With GGA-PBEsol, we obtain for LaPbO2Br in I4mm an elastic Debye temperature of 208.9 K.